{"formula": "SbTeSe4", "sg": "C2/m", "case": "ordered, space group C2/m", "xc": "OFR2", "remark": "doubtful: it includes the strain energy of another functional's geometry", "E − E(C2/c ordering) [meV/atom]": 0.724}
{"formula": "NiPd3Au3Al", "sg": "C2", "xc": "SG4", "remark": "doubtful: it includes the strain energy of another functional's geometry", "E − E(C2/c ordering) [meV/atom]": -6.938}
{"formula": "ordered Cs0.5Rb0.5O", "sg": "C2", "case": "C2 configuration, 62% heteroatomic pairs", "xc": "HSE06", "E − E(C2/c ordering) [meV/atom]": 0.939}
{"formula": "NaSbTe2", "sg": "Amm2", "case": "P1 configuration, 50% heteroatomic pairs", "xc": "HSE06", "E − E(C2/c ordering) [meV/atom]": 14.93}